| Crystal | Space group | System | Method | Remark | Phonon thermal conductivity at 300 K with the defect's mass mismatch but unchanged force constants [W/m·K] | κ_L (300 K, defect IFC perturbation only) [W/m·K] |
|---|---|---|---|---|---|---|
| 3C-SiC | F-43m | lanthanum substitutional on silicon, neutral charge state, 1 unpaired electron, defect concentration 1 × 10²⁰ cm⁻³ | r²SCAN + T-matrix and Boltzmann transport | this method missed its lab check; leaves out scattering by the defect's spin or reorientation; may not be converged in the phonon mesh | 197 | 196 |